Within DFT (r2SCAN), Pt2PdLi2SN8 (space group C2/m, No. 12) is found to have a formation energy from the elements of 0.70 eV per atom.
Within DFT-PBE, C-site N (next to 6 Ti) in Ti3NbC4 (space group R-3m, No. 166) (1 in 16) is found to have a length of lattice vector a of 3.091 Å, a lattice parameter c of 30.22 Å, a ⟨dNN⟩ (dopant site, 6-fold coordination) of 2.176 Å and a relative change in volume per atom of -0.355 %.
The (11-20) face of SnGe2Se3 (space group P3m1, No. 156) (8.0 Å film) was studied in hybrid DFT (HSE06), where its computed bandgap equals 1.15 eV.
AlZnScO4 (space group R3m, No. 160) (under -3% of biaxial strain in the (0001) plane (on the ordered crystal's own axes)) was studied in DFT-PBEsol, where its length of lattice vector a equals 3.118 Å and its lattice parameter c equals 25.87 Å.
As-site Se in AuK5As2 (space group P63/mmc, No. 194) (1 in 8) was studied in DFT-PBE (remark: doubtful), where its total spin moment per cell equals 0.281 μB and its maximum local spin moment equals 0.010 μB.
Within DFT (LDA), Mg3NiO4 (space group Pm-3m) (remark: not the ground state) is found to have a density of states within about 0.4 eV of the Fermi energy of 0.205 states/eV per atom.
Within DFT (r2SCAN), the (100) face of B3Al2As5 (space group C2, No. 5) (12.4 Å film) is found to have a computed bandgap of 1.04 eV.
HfWN2 (space group P-6m2) was studied in DFT (LDA), where its lowest ω_opt(Γ) (< 0 if imaginary) equals 134.1 1/cm.
Neutral Hg on the Cd site in ordered Cd0.25Hg0.25Zn0.5S (space group Cm, No. 8) (under +1% of biaxial strain in the (10-10) plane, 32-atom cell, from the pure elements) was studied in DFT-PBEsol, where its formation energy equals 0.91 eV.
Within DFT (LDA), Mo-site Al (next to 6 Se) in ordered MoSe1.5Te0.5 (space group P3m1, No. 156) (1 in 8) (remark: doubtful) is found to have a total spin moment per cell of 0.000 μB and a maximum local spin moment of 0.000 μB.
The (100) face of VTaP2 (space group Imm2, No. 44) (4.8 Å film) was studied in DFT-PBE, where its vacuum work function equals 4.62 eV.
Ga3Ru (space group P42/mnm, No. 136) was studied in DFT-PBE, where its computed largest energy gap near the Fermi level equals 0.356 eV and its computed energy gap between occupied and unoccupied states equals 0.356 eV.